First-principles data

[SevenNet-l3i5 (machine-learned potential)] ordered Ge0.8125Si0.1875 [Cm, no. 8], neutral interstitial H (H_i), 32-atom cell, Ge-rich: formation energy = 0.77 eV